Task: estimate the PBE+U result for PbFe$_2$O$_3$ (space group P2$_1$/m).
Answer: magnetic moment per atom 0.0 μ_B/atom

Q: What does GGA-PBE give for a free-standing 2D crystal of Sn$_2$VSe$_6$ (biaxial in-plane strain ε = +3%)?
A: The magnetic moment per atom is 0.1 μ_B/atom.

Q: What does PBE+D3(BJ) give for VReS4 (space group P-3m1)?
A: The magnetic moment per atom is 0.1 μ_B/atom.

Q: What does GGA-PBE give for FeCoB$_2$ (space group Amm2) (+1% uniaxial deformation along [100])?
A: The magnetic moment per atom is 0.2 μ_B/atom.

Q: What does GGA-PBE give for Mg$_3$Cu$_5$O$_8$ (space group Pm)?
A: The magnetic moment per atom is 0.1 μ_B/atom.

Task: estimate the r²SCAN result for ScMnAl$_2$O$_6$ (space group Pc).
Answer: magnetic moment per atom 0.4 μ_B/atom

Task: estimate the WC result for ordered Ni$_3$Ga$_{0.5}$Al$_{0.5}$ (space group P4/mmm).
Answer: magnetic moment per atom 0.2 μ_B/atom

Task: estimate the PBE+U result for Sc$_2$V$_3$InO$_9$ (space group P6$_3$cm).
Answer: magnetic moment per atom 0.0 μ_B/atom

Q: What does GGA-PBEsol give for Heusler MnRu$_2$Si (space group Fm-3m) ((001) biaxial strain, ε = +3%)?
A: The magnetic moment per atom is 0.8 μ_B/atom.

Q: What does GGA-PBE give for Zr$_2$Ni$_2$ZnGe (space group Amm2) (uniaxial ε_[010] = +2%, ε$_⊥$ = 0)?
A: The magnetic moment per atom is 0.2 μ_B/atom.

Task: estimate the SCAN result for MnFePtNi (space group Pmmm).
Answer: magnetic moment per atom 0.0 μ_B/atom

Task: estimate the GGA-PBE result for Ni$_3$Au (space group Fm-3m).
Answer: magnetic moment per atom 0.4 μ_B/atom
Experimentally, Ni0.75Au0.25 (alloy, Fm-3m) has a saturation moment per atom of 0.32 μB (quenched solid solution, from saturation magnetisation extrapolated to 0 K).